1. monoclinic Co3CuNi4 in Cm, no. 8, biaxial ε_∥ = -3%, (001) plane: MACE-MPA-0 (machine-learned potential) strain energy 28.22 meV atom⁻¹, half-trace of the in-plane stress tensor (compression negative) -14.41 GPa
2. hexagonal NbCo2 in P63/mmc, no. 194, biaxial ε_∥ = +0.8%, (0001) plane: PBEsol+DMFT largest screened d-shell local moment in the paramagnetic phase 0.353 μB, largest unscreened (instantaneous) d-shell local moment 1.756 μB, mass enhancement m*/m 1.434
3. rhombohedral Ti2Mo3 in R-3m, no. 166, with the lattice vectors of V2Mo3: r2SCAN+SOC density of states within about 0.2 eV of the Fermi energy 0.828 states/eV per atom
4. cubic PtIr3Al4 in Im-3m, no. 229: DFT (PBEsol) minimum optical phonon frequency ω_min at the Γ point (imaginary modes negative) 84.51 cm-1
5. C18H12Br4 in P-1, +2.4% biaxial strain in the (001) plane: rVV10 strain energy 0.814 meV atom⁻¹, half-trace of the in-plane stress tensor (compression negative) 0.436 GPa
6. trigonal BaLuP2O8 in P-3m1, no. 164, biaxial ε_∥ = +1%, (0001) plane: BEEF-vdW density of states within about 0.4 eV of the Fermi energy 0.834 states/eV per atom, strain energy 1.328 meV atom⁻¹, half-trace of the in-plane stress tensor (compression negative) 1.396 GPa
7. Ba2UZnO6 in Fm-3m, +1.5% biaxial strain in the (001) plane: DFT (r2SCAN) strain energy 3.052 meV atom⁻¹, half-trace of the in-plane stress tensor (compression negative) 2.118 GPa
8. tetragonal CaAl2Te4 in I422, no. 97: B1WC calculated smallest direct gap 2.369 eV
9. tetragonal NiAg6 in I4/mmm, no. 139: DFT (PBEsol) bulk modulus 129 GPa
10. cubic Cu6InO8 in Fm-3m, no. 225: rSCAN density of states within about 0.4 eV of the Fermi energy 0.440 states/eV per atom
11. orthorhombic MoIr5 in Cmmm, no. 65: PET-OMat-S (machine-learned potential) (remark: without LO-TO splitting) ω_max(Γ) 227 cm-1
12. triclinic MoW3Rh8 in P-1, no. 2: DFT (PBEsol) speed of sound (longitudinal, polycrystalline) 6.024 km s⁻¹, polycrystalline transverse sound velocity 3.306 km s⁻¹, θ_D from elastic constants 454.7 K
13. tetragonal Ti5Mo3 in P4/mmm, no. 123: PET-OMat-S (machine-learned potential) max. Γ phonon freq. (computed cell) 273.0 cm-1
14. tetragonal SrCaF4 in P4/mmm, no. 123, (001)-plane biaxial strain: -3%, cell clamped out of plane: DFT (PBEsol) hole conductivity effective mass (directional harmonic mean) 2.171 m₀, strain energy 16.42 meV atom⁻¹, half-trace of the in-plane stress tensor (compression negative) -6.445 GPa
15. EuCo4P3 in P4/mmm, +2% biaxial strain in the (001) plane: hybrid DFT (HSE06) atomic volume 13.8 A^3/atom
16. monoclinic CuWS4 in P2/c, no. 13: DFT (r2SCAN) crystallographic density D_x 5.646 g/cm3, mean nearest-neighbor separation 2.294 Å, lattice constant a 5.331 Å, b lattice parameter 7.040 Å, c-axis lattice parameter 5.889 Å, angle β between the conventional lattice vectors a and c 91.29 °
17. orthorhombic WNi2Si3 in Pmc21, no. 26, biaxial ε_∥ = -1.5%, (100) plane: DFT (r2SCAN) atomic volume 12.6 A^3/atom
18. Sr2V3O8 in C2/m: DFT-LDA total magnetic moment per atom 0.23 μB/atom
19. rhombohedral MoPt3 in R-3m, no. 166: DFT (r2SCAN) atomic volume 15.3 A^3/atom
20. tetragonal MgAg2F8 in I422, no. 97: DFT (PBEsol) (remark: doubtful: two programs disagree under PBEsol) 589 nm reflectivity 15.06 %, 589 nm extinction coefficient 0.450
21. cubic YFe4Cu3O12 in Im-3, no. 204, ↑↑↓↓: DFT-LDA largest single-site spin moment (m_max) 1.344 μB, total energy with respect to the ferromagnetically initialised state 42.56 meV per Fe atom
22. tetragonal Ta5Nb3Mn4In4 in I4mm, no. 107, external pressure of 2.5 GPa: DFT (r2SCAN) volumetric change -1.462 %
23. orthorhombic ErOF in Cmme, no. 67: r2SCAN-L atomic volume 11.5 A^3/atom
24. tetragonal Sc3Ga in I4/mmm, no. 139: SevenNet-0 (machine-learned potential) (remark: doubtful: it relaxed to a cell whose proportions differ from the given one's by over 8%) heat of formation -0.34 eV/atom